First-principles data

compound & symmetry & system & theory & displacement d$_{max}$ of the most displaced host atom [Å] \\
\hline
BaAu$_{2}$O$_{2}$ (barium gold oxide) & I4$_{1}$/amd, tetragonal & neutral hydrogen interstitial, 30 atoms/cell & HSE06 & 0.815 \\